Simulation summary

Within r²SCAN ΔSCF on r²SCAN+rVV10 geometries, an O atom (in C4H10O2Sb; bonded to C and Sb; accepting an H bond from O) of the adsorbed product of the step O-H* + Sb(OEt)3 → O-Sb(OEt)2* + EtOH on (101) surface of α-cristobalite SiO₂ with a single-silanol density of 4.9 nm⁻² (adsorbate coverage of 0.61 per nm²) (remark: not checked against measurements; the product may have lower forms) is found to have an initial-state part of the O 1s shift (relative to O bonded to C and Sb in gaseous Sb(OEt)3) of 0.86 eV.